{"formula": "Sr2AgAs", "sg": "R-3m", "xc": "GGA-PBEsol", "remark": "doubtful", "harmonic mean of the directional hole effective masses [m₀]": 0.266}
{"formula": "rhombohedral Ca2ScNbO6", "sg": "R-3", "xc": "r2SCAN meta-GGA", "harmonic mean of the directional hole effective masses [m₀]": 0.779}
{"formula": "monoclinic Hf2TiS5Se", "sg": "Cm", "xc": "TASK", "harmonic mean of the directional hole effective masses [m₀]": 0.453}
{"formula": "triclinic Li6Cl2I3Br", "sg": "P1", "xc": "PBEsol+D3", "remark": "doubtful", "harmonic mean of the directional hole effective masses [m₀]": 1.189}
{"formula": "Pb2HgSn3S6", "sg": "C2/m", "xc": "HSEsol", "remark": "doubtful", "harmonic mean of the directional hole effective masses [m₀]": 0.210}
{"formula": "orthorhombic InGaAl3As5", "sg": "Imm2", "xc": "r2SCAN meta-GGA", "harmonic mean of the directional hole effective masses [m₀]": 0.231, "G_H [GPa]": 41.55, "Young's modulus E in the Hill approximation [GPa]": 104.4, "VRH Poisson's ratio": 0.257, "empirically estimated Vickers hardness [GPa]": 6.274}
{"formula": "orthorhombic Ga2B3P5", "sg": "Imm2", "xc": "TASK", "harmonic mean of the directional hole effective masses [m₀]": 0.337}
{"formula": "monoclinic SrCaZnS3", "sg": "C2/c", "xc": "GGA-PBEsol", "harmonic mean of the directional hole effective masses [m₀]": 0.515}